Computed values

Within PBEsol ΔSCF on HSE06 geometries, a Si atom (bonded to 1 O at 1.83 Å and 3 C at 1.85 to 1.86 Å; 1.9 Å from the defect's centre; 2.3 Å into the 4H-SiC from the interface) at a C vacancy (charge +1; spin moment 1 μB; 2.2 Å into the 4H-SiC from the interface) in a stack of SiO2 on a 4H-SiC(11-20) substrate (remark: atoms' shifts narrowly missed their lab check; one small model of the interface; atoms move off their sites; the frozen core made Si's shifts 12% too large in test molecules) is found to have an initial-state component of the Si 2p CLS vs. the same atom in the defect-free cell of 1.32 eV and a final-state term of ΔEB(Si 2p) relative to the same atom in the defect-free model of 0.05 eV.